{"formula": "gas-phase abstraction Cu(P(CH3)3)Cp + O → Cu(P(CH2)(CH3)2)Cp + OH", "xc": "PW6B95-D3(BJ)//ωB97X-D3(BJ)", "remark": "the same calculation in ωB97M-V missed its lab check on transition metals' reaction enthalpies", "enthalpy change from reactants to products at 298 K [kJ mol⁻¹]": -12.5}
{"formula": "gas-phase oxidative addition Rh(EtCp) + CH3OH → RhH(CH3O)(EtCp)", "xc": "ωB97M-V//ωB97X-D3(BJ)", "remark": "this method missed its lab check on transition metals' reaction enthalpies", "enthalpy change from reactants to products at 298 K [kJ mol⁻¹]": -100.0, "Gibbs free energy of reaction at 100 °C and 1 bar [kJ mol⁻¹]": -31.8, "Gibbs free energy of reaction at 200 °C and 1 bar [kJ mol⁻¹]": -12.9, "Gibbs free energy of reaction at 300 °C and 1 bar [kJ mol⁻¹]": 5.9, "Gibbs free energy of reaction at 400 °C and 1 bar [kJ mol⁻¹]": 24.6}
{"formula": "gas-phase insertion ScCp2Cl + SiH2 → Sc(SiH2Cl)Cp2", "xc": "PW6B95-D3(BJ)//ωB97X-D3(BJ)", "remark": "the same calculation in ωB97M-V missed its lab check on transition metals' reaction enthalpies; the bond is only partly broken in the product", "enthalpy change from reactants to products at 298 K [kJ mol⁻¹]": -179.4}
{"formula": "the gas-phase protolysis CrO2Cl2 + HI → CrO2ClI + HCl", "xc": "r2SCAN-D4//ωB97X-D3(BJ)", "remark": "the same calculation in ωB97M-V missed its lab check on transition metals' reaction enthalpies", "enthalpy change from reactants to products at 298 K [kJ mol⁻¹]": -9.5}